First-principles data

ordered ZnSe0.25Te0.375S0.375 in Pm, monoclinic by optB86b-vdW (remark: doubtful: it includes the strain energy of another functional's geometry) → E_mix (ref. Zn4SeTe3 and Zn4SeS3, both R3m) 32.09 meV per atom